First-principles data

Calculations on an O vacancy with added 2 F near the interface of SiO2 on relaxed Si0.25Ge0.75(001) (0.0 Å into the amorphous SiO2 from interface 1) with HSE06 (remark: one site in one model; not checked against measurements) yield a binding energy (positive if bound) relative to 2 separate atoms of interstitial F 8.6 Å into the Si0.25Ge0.75 (Fermi level at the VBM of Si0.25Ge0.75) of 4.68 eV, a binding energy (positive if bound) relative to 2 separate atoms of interstitial F 8.6 Å into the Si0.25Ge0.75 (Fermi level at mid-gap of Si0.25Ge0.75) of 4.30 eV and a binding energy (positive if bound) relative to 2 separate atoms of interstitial F 8.6 Å into the Si0.25Ge0.75 (Fermi level at the CBM of Si0.25Ge0.75) of 3.47 eV.